Computed values

crystal; symmetry; functional; remark; ΔEf [eV atom⁻¹]
Pd2AsTe3; P-3m1; r2SCAN; -; -0.3
Li2ScGaSe2Te2; P1; PET-OMAD-S (machine-learned potential); -; -0.9
cubic La2SbSe; No. 227; PBEsol; -; -1.6
rhombohedral Zn4Be3S6Se; No. 160; PET-OMat-S (machine-learned potential); -; -0.9
trigonal Ca2AsI; No. 156; AM05; -; -1.4
triclinic ordered BeAl0.5Ga0.5SiP3; No. 1; PBEsol; -; -0.4
tetragonal TaCo4Si5; No. 123; optB86b-vdW; doubtful: it includes the strain energy of another functional's geometry; -0.3
monoclinic Pb3Sn2HgTe6; No. 12; vdW-DF2; -; -0.3
orthorhombic Ba3GeAlSn2; No. 44; r2SCAN; -; -0.7
rhombohedral Ag3NbSeTe3; No. 160; HSE06; -; -0.4
trigonal Mg2In2S3Te2; No. 164; MACE-MPA-0+D3(BJ) (machine-learned potential); -; -0.8
Sc6TeSe4; C2/m; r2SCAN; -; -1.5